Calculated properties

DFT-PBEsol run on PdBaS2, (110)-oriented slab, thickness ≈ 11 Å, Sr substituted for the outermost Ba finished: mean distance to the nearest neighbour = 2.509 Å, height between the outermost atoms = 9.366 Å, distance from a replaced site to the nearest atom of the rest of the film = 2.894 Å